First-principles data

Pd$_{2}$GeO$_{6}$ (space group C2/m, #12), p-type conduction
functional: r2SCAN+SOC
absolute Seebeck coefficient S(T = 600 K) at doping level N = 1e+18 cm⁻³: 781 μV/K
absolute Seebeck coefficient S(T = 600 K) at doping level N = 1e+19 cm⁻³: 582 μV/K
absolute Seebeck coefficient S(T = 600 K) at doping level N = 1e+20 cm⁻³: 385 μV/K
absolute Seebeck coefficient S(T = 600 K) at doping level N = 1e+21 cm⁻³: 195 μV/K

BiSb3Te6 (space group Cm)
functional: HSE06+SOC
ratio of electrical conductivity to relaxation time along the highest-conductivity axis at 300 K without doping: 0.23 ×10¹⁸ per Ω m s
ratio of electrical conductivity to relaxation time along the highest-conductivity axis at 600 K without doping: 2.5 ×10¹⁸ per Ω m s
ratio of electrical conductivity to relaxation time along the highest-conductivity axis at 900 K without doping: 6.6 ×10¹⁸ per Ω m s
electrical conductivity divided by relaxation time (undoped, second-best conducting axis, 300 K): 0.22 ×10¹⁸ per Ω m s
electrical conductivity divided by relaxation time (undoped, second-best conducting axis, 600 K): 2.5 ×10¹⁸ per Ω m s
electrical conductivity divided by relaxation time (undoped, second-best conducting axis, 900 K): 6.6 ×10¹⁸ per Ω m s